ordered AgCl0.5I0.5 (space group P3m1), uniaxial strain ε = +0.5% along [11-20] by PET-OMAD-S (machine-learned potential) → energy relative to the unstrained cell 0.031 meV/atom, uniaxial stress, positive in tension 0.068 GPa
Zr3CuAs (space group Cmcm) by PBEsol → elastic Debye temperature 288.2 K
Sr2LaMn2O7 (space group I4mm), ferromagnetic configuration by HSE06 → calculated band gap 0.00 eV
NbV4Ir (space group F-43m) by PET-OMat-S (machine-learned potential) → lowest optical phonon at the zone centre (negative if imaginary) 100.7 cm⁻¹